{"compound": "CoNiSi3V", "space_group": "I2_12_12_1", "method": "r2SCAN+rVV10", "E_mix (ref. Co2VSi3 and Ni2VSi3, both P-4m2) [meV/atom]": -52.71}